Compound; Symmetry; Case; Method; Fluorine–silicon bond distance in the defect center [Å]
4H-SiC; P63mc; F on C's site next to Ti on Si's site, 4H polytype, charge 0, C1 but nearly Cs symmetry; HSE06 at r2SCAN's lattice; 1.615